Computed values

[GGA-PBEsol] MgNiO2 in P4/mmm: net moment = 0.08 μB/atom
[AM05] Ba2LaFeO6 in Fm-3m (remark: not the ground state): net moment = 0.30 μB/atom
[MS1] monoclinic Fe1 Ir3 in P2/m, no. 10: net moment = 0.00 μB/atom
[LDA+U+SOC] Sc3FeO in Pm-3m: net moment = 0.38 μB/atom
[MGGAC] rhombohedral F6 Mo1 Pb1 in R3̄, no. 148: net moment = 0.25 μB/atom
[DFT-LDA] Mn3Pb in P4mm, on the lattice of Mn3Sn: net moment = 0.00 μB/atom
[DFT-LDA] rhombohedral F6 Os1 Rb1 in R3̄m, no. 166, same cell size and shape as CsOsF₆: net moment = 0.38 μB/atom
[r2SCAN+rVV10] tetragonal Cr2 O6 Sr3 in I4/mmm, no. 139: net moment = 0.55 μB/atom
[DFT-LDA] hexagonal S2 Te2 V1 W1 in P6̄m2, no. 187: net moment = 0.06 μB/atom
[PBEsol+SOC] orthorhombic Ca2 Mn1 O3 in Immm, no. 71: net moment = 0.54 μB/atom
[HSE] Co3N in P6322, -2.25% biaxial strain in the (11-20) plane, other dimensions held: net moment = 0.99 μB/atom
[BLYP] TaRuFeZn in Imm2: net moment = 0.17 μB/atom
[GGA-PBEsol] tetragonal Cr1 Pt5 in P4/mmm, no. 123: net moment = 0.07 μB/atom
[PBEsol+SOC] CoNi2Fe3 in C2/m: net moment = 1.70 μB/atom
[r2SCAN+rVV10] monoclinic S5 Se1 V2 Zr1 in Cm, no. 8: net moment = 0.24 μB/atom
[r²SCAN] Ce3GaN in Pm-3m: net moment = 0.54 μB/atom
[MS-B86bl] triclinic Ca2 La1 O6 Ru1 in P1̄, no. 2 (remark: not the ground state): net moment = 0.30 μB/atom
[HSE] tetragonal Fe2 Ge1 Si1 Y1 in I4mm, no. 107 (remark: doubtful: the run may have ended in a false, metastable or unconverged electronic or spin state): net moment = 0.51 μB/atom
[HSE03] rhombohedral Co1 O8 Rh3 in R3̄m, no. 166: net moment = 0.33 μB/atom
[GGA-PBEsol] tetragonal Au2 Ti1 in I4/mmm, no. 139, [100] axis strained uniaxially by +1.6%: net moment = 0.10 μB/atom
[r²SCAN] tetragonal Au1 Fe2 Zn1 in P4/mmm, no. 123: net moment = 1.42 μB/atom
[rVV10] 2H-VTe2 in P63/mmc: net moment = 0.30 μB/atom
[GGA-PBEsol] cubic Au3 Cr1 in Pm3̄m, no. 221: net moment = 1.12 μB/atom
[r²SCAN] rhombohedral O3 Ti1 in R3̄c, no. 167, same cell size and shape as IrO₃ (remark: doubtful): net moment = 0.50 μB/atom
[r2SCAN+rVV10] Mn8SeTe7 in P3m1 (remark: not the ground state): net moment = 2.50 μB/atom
[WC] MnNi3Ga2 in P-3m1: net moment = 0.66 μB/atom
[TM] cubic Bi1 Mn4 Ni4 Sb3 in P4̄3m, no. 215: net moment = 1.33 μB/atom
[HSE] tetragonal F4 Rb2 V1 in I4/mmm, no. 139, under biaxial strain of +1% in the (001) plane, other dimensions fixed: net moment = 0.00 μB/atom
[r²SCAN] monoclinic NiWO₄ (nickel(II) tungstate) in P2/c, no. 13, +2% biaxial strain parallel to (001) (remark: not the ground state): net moment = 0.33 μB/atom
[GGA-PBEsol] NbVF6 in I4/mmm, +3% biaxial strain in the (001) plane: net moment = 0.00 μB/atom
[HSE] orthorhombic Al2 Mn1 Y1 in Cmcm, no. 63: net moment = 0.90 μB/atom
[PBEsol+SOC] Mn2VAl3 in P4/mmm: net moment = 0.82 μB/atom